Calculated properties

When the detachment of (CH₃)₃CNH from the Mo center of Mo((CH₃)₃CNH)(NH₃)* yielding Mo(NH₃)* and (CH₃)₃CNH* on the Mo/N termination of β-Mo₂N(001) is calculated with rev-vdW-DF2, the Mo-N distance in the transition state (breaking bond) is 3.12 Å, the magnitude of the transition state's imaginary frequency (rigid slab) is 80 cm-1, the net Bader charge on the adsorbate in the transition state is -0.20 e and the zero-point correction to the forward barrier is -0.03 eV.